Calculated properties

Crystal	System	Theory	Remark	Reaction energy (from the separated reactants to the adsorbed products) [eV]
clean Mo(110)	reaction MoCl5 → MoCl4* + Cl* at a full inhibitor layer of thiophene (bound by thiophene → C4H4S*; 2.6 per nm²), less one molecule per cell,, 1.54 nm² cell	optB88-vdW//r²SCAN+rVV10	not checked against measurements	-6.52